Q: What does GAM give for cubic Cs₂SiH₆ (Fm-3m, No. 225) ([001] axis strained uniaxially by +2%)?
A: The volume per atom is 18 Å^3/atom.